Calculated properties

* K$_3$Bi$_3$SnO$_8$ in R$\bar{3}$m: DFT-r2SCAN E$_f$ -1.5 eV/atom
* K2CeCdS4 in P2/m: r²SCAN+rVV10 E$_f$ -1.6 eV/atom
* HfPtGa$_5$ in P4/mmm: DFT-r2SCAN E$_f$ -0.4 eV/atom
* thallium copper carbonate in P2$_1$/c: r²SCAN+U E$_f$ -1.3 eV/atom
* CaSb$_2$O(PO$_4$)$_2$ in Pnma: DFT-r2SCAN E$_f$ -2.2 eV/atom
* YNiSi in P$\bar{6}$m2: DFT-r2SCAN E$_f$ -0.8 eV/atom
* K$_3$NaZn$_2$Ge$_2$ in Pm: DFT-r2SCAN E$_f$ -0.2 eV/atom
* Fe$_3$AlSi$_2$ in P4/mmm: DFT-r2SCAN E$_f$ -0.3 eV/atom
* TlCdGaF6 in Imma: DFT-r2SCAN E$_f$ -2.6 eV/atom
* Hf$_3$In$_3$Al$_2$ in P$\bar{6}$2m: DFT-r2SCAN E$_f$ -0.3 eV/atom
* HfSiAs in P4/nmm: DFT-r2SCAN E$_f$ -0.7 eV/atom
* Mg$_2$Ni$_3$As in R$\bar{3}$m: DFT-r2SCAN E$_f$ -0.4 eV/atom